{"compound": "LiFeAs", "space_group": "No. 129", "method": "PBEsol", "remark": "doubtful", "density of states within about 0.4 eV of the Fermi level [states/eV per atom]": 0.609}